First-principles data

Formula & Symmetry & System & Functional & Remark & ¹⁷⁷Hf Fermi contact hyperfine interaction [MHz] & ¹⁷⁷Hf anisotropic hyperfine parameter b (A∥ = a + 2b) [MHz] \\
\hline
monoclinic HfO2 & P21/c & N on O's site next to N on O's site, charge -1, spin 1/2, on the O site with 4 Hf at a mean 2.20 Å and the O site with 4 Hf at a mean 2.20 Å, about Ci symmetry, nucleus: Hf with 6 O at 2.06 to 2.27 Å and 1 N at 2.23 Å, 2.23 Å from the atom with the most spin, mean of 2 alike & DD-PBE0 on HSE06 geometries & this charge is never the stable one; the isotropic part lacks core polarization & 19.6 & 3.39 \\